Computed values

Ta3Nb2CrC6 in P3m1 was studied in PBEsol+SOC, where its D(E) averaged from about 0.4 eV below to about 0.4 eV above E_F equals 0.401 states/eV per atom, its largest atomic spin magnetic moment equals 1.721 Bohr magnetons and its largest absolute orbital contribution to an atom's magnetic moment equals 0.003 Bohr magnetons.
CaZn7O12 in Im-3 (+3% biaxial strain in the (001) plane, other dimensions held) was studied in GGA-PBEsol, where its D(E) averaged from about 0.4 eV below to about 0.4 eV above E_F equals 0.973 states/eV per atom, its E_strained − E_unstrained equals 16.66 meV/atom and its average of the two in-plane principal stresses (tension taken as positive) equals 8.162 GPa.
Within BLYP, Ti2Co5NiAl4 in I4/mmm (uniaxial strain ∥ [001]: +1.5%, transverse dimensions constant) is found to have a D(E) averaged from about 0.4 eV below to about 0.4 eV above E_F of 0.696 states/eV per atom.
Within optB88-vdW, Hf5Ga3 in P63/mcm (biaxially strained by -0.8% in the (0001) plane) is found to have a D(E) averaged from about 0.4 eV below to about 0.4 eV above E_F of 0.707 states/eV per atom.
Within SCAN+rVV10, Sb3AsS3 in R-3m is found to have a D(E) averaged from about 0.4 eV below to about 0.4 eV above E_F of 0.094 states/eV per atom.
Within GGA-PBEsol, Ti8LiPdZn2 in I4/mmm is found to have a D(E) averaged from about 0.4 eV below to about 0.4 eV above E_F of 0.895 states/eV per atom, a shear modulus (VRH average) of 46.07 GPa, an E_VRH of 122.2 GPa, a second-order elastic constant C11 of 166.8 GPa, a second-order elastic constant C12 of 77.74 GPa and a second-order elastic constant C13 of 107.0 GPa.
MnCo3Al2 in P-3m1 (-1.5% [0001] uniaxial strain) was studied in r²SCAN, where its D(E) averaged from about 0.4 eV below to about 0.4 eV above E_F equals 0.509 states/eV per atom, its degree of spin polarisation around E_F equals 41.97 % and its largest atomic spin magnetic moment equals 2.920 Bohr magnetons.
Cu2CdGeS2Te2 in Ama2 (biaxially strained by +2.4% in the (100) plane) was studied in GGA-PBEsol, where its D(E) averaged from about 0.4 eV below to about 0.4 eV above E_F equals 0.222 states/eV per atom, its E_strained − E_unstrained equals 8.512 meV/atom and its average of the two in-plane principal stresses (tension taken as positive) equals 2.310 GPa.